DFT results

According to PBEsol on HSE06 geometries, Sn on Si's site next to interstitial F in diamond cubic Si (Fd-3m) (charge 0, spin 1/2, about Cs symmetry, nucleus: F with 1 Si at 1.66 Å and 1 Sn at 2.20 Å, part of the defect, 2.2 Å from the atom with the most spin) (remark: this charge is never the stable one; probably depends on the cell's size) has a net spin on the atom (in its Voronoi cell) of 0.018 electrons.